Simulation summary

DFT (r2SCAN) run on Mg2Pb2PAs3 [C2] finished: computed VBM–CBM gap = 0.30 eV